{"formula": "In6N3P2As", "sg": "Pmm2", "xc": "MACE-MPA-0 (machine-learned potential)", "remark": "without LO-TO splitting", "highest phonon wavenumber at q = 0 (without LO–TO splitting) [cm-1]": 343}
{"formula": "rhombohedral NaCl₃", "sg": "R-3m, no. 166", "case": "+0.5% uniaxial strain along [1-100]", "xc": "MS1", "remark": "doubtful: the cells may differ in a second way, such as a distortion that only some of them made, so their differences needn't come from the stated change", "hole effective mass (harmonic mean over directions) [m_e]": 2.581, "strain-induced change in total energy [meV/atom]": -0.531, "uniaxial stress (tension positive) [GPa]": 0.262}
{"formula": "monoclinic Ti₃S₄Te₂", "sg": "C2/m, no. 12", "xc": "rVV10", "cell volume per atom [A^3/atom]": 23.6}
{"formula": "ZrSeTe", "sg": "C2/m", "case": "+1.6% uniaxial strain along [010]", "xc": "r2SCAN+D3(BJ)", "remark": "doubtful: the gap is so narrow that the bands may be crossed or inverted", "calculated lowest direct band-gap energy E_dir [eV]": 0.399}
{"formula": "orthorhombic TiTa", "sg": "Pmmn, no. 59", "case": "on the lattice of TiMo", "xc": "DFT (PBEsol)", "nearest-neighbor distance averaged over all atoms [angstrom]": 2.712, "mean distance between the Ta site and its first-shell neighbors [angstrom]": 2.861}
{"formula": "Ta4Pd3Au", "sg": "Pm", "xc": "HSE06 hybrid DFT", "calculated E_gap [eV]": 0.00}
{"formula": "orthorhombic Ta₁₁Cr", "sg": "Cmmm, no. 65", "case": "+0.8% biaxial strain in the (001) plane", "xc": "r2SCAN meta-GGA", "DOS near EF (about ±0.4 eV) [states/eV per atom]": 1.202, "strain-induced change in total energy [meV/atom]": 1.460, "average in-plane stress (σxx + σyy)/2 (tensile > 0) [GPa]": 1.747}
{"formula": "tetragonal Ru₅Mo₃", "sg": "P4/mmm, no. 123", "case": "on the lattice of W5Mo3", "xc": "SevenNet-l3i5 (machine-learned potential)", "C44 [GPa]": 47.61, "ν (Hill average)": 0.394, "isotropic aggregate VP [km s⁻¹]": 4.582, "shear sound speed (polycrystalline) [km s⁻¹]": 1.919, "elastic Debye temperature θD [K]": 256.1}
{"formula": "orthorhombic WTi₃O₈", "sg": "Immm, no. 71", "case": "-1.2% biaxial strain in the (001) plane", "xc": "DFT (PBEsol)", "remark": "doubtful", "cell volume per atom [A^3/atom]": 10.4}
{"formula": "cubic Cr₆InSi", "sg": "Pm-3, no. 200", "case": "+2% biaxial strain in the (001) plane, other dimensions held", "xc": "r2SCAN+rVV10", "DOS near EF (about ±0.2 eV) [states/eV per atom]": 0.691}
{"formula": "hexagonal Y₃Pt₂Ni₃", "sg": "P-62m, no. 189", "case": "on the lattice of Y3Pt2Au3", "xc": "DFT (PBEsol)", "DOS near EF (about ±0.2 eV) [states/eV per atom]": 0.775}
{"formula": "orthorhombic ScRhPb", "sg": "Pnma, no. 62", "xc": "DFT (PBEsol)", "lowest zone-centre optic mode frequency (negative when imaginary) [cm-1]": 54.09}
{"formula": "RbIrS2", "sg": "P63/mmc", "xc": "DFT (PBEsol)", "average electron effective mass [m_e]": 0.37}
{"formula": "BaCoO2", "sg": "Cmme", "xc": "r2SCAN meta-GGA", "magnetization M [μB per atom]": 0.00}
{"formula": "TaP", "sg": "I41md", "case": "-2% uniaxial strain along [001]", "xc": "DFT (PBEsol)", "strain-induced change in total energy [meV/atom]": 4.722, "uniaxial stress (tension positive) [GPa]": -4.558}
{"formula": "rhombohedral Sr₂IrGe", "sg": "R3m, no. 160", "xc": "HSE06 hybrid DFT", "E_f [eV atom⁻¹]": -0.51}
{"formula": "Rb2KNaCu2P2", "sg": "Pm", "xc": "r2SCAN meta-GGA", "E_f [eV atom⁻¹]": -0.39}
{"formula": "ZrPd6Ga", "sg": "Amm2", "xc": "r2SCAN meta-GGA", "E_f [eV atom⁻¹]": -0.68}
{"formula": "monoclinic CrRu₂Rh₆", "sg": "C2/m, no. 12", "xc": "r2SCAN+rVV10", "DOS near EF (about ±0.2 eV) [states/eV per atom]": 1.058}
{"formula": "tetragonal CeIrCoSi₂", "sg": "I-4m2, no. 119", "xc": "DFT-LDA", "cell volume per atom [A^3/atom]": 15.4}
{"formula": "tetragonal TaZrTi₂O₈", "sg": "P422, no. 89", "xc": "r2SCAN meta-GGA", "E_f [eV atom⁻¹]": -3.30}
{"formula": "GeSnS2Te2", "sg": "P-3m1", "case": "on the lattice of HfSnS2Te2", "xc": "r2SCAN+D3(BJ)", "DOS near EF (about ±0.2 eV) [states/eV per atom]": 0.315}
{"formula": "cubic V₃IrN", "sg": "Pm-3m, no. 221", "case": "on the lattice of Fe3IrN", "xc": "DFT (PBEsol)", "nearest-neighbor distance averaged over all atoms [angstrom]": 2.040, "mean V-site bond distance (CN = 2) [angstrom]": 1.883}
{"formula": "trigonal Ca₃Sc₃Si₂TaO₁₄", "sg": "P321, no. 150", "xc": "r2SCAN meta-GGA", "E_f [eV atom⁻¹]": -3.46}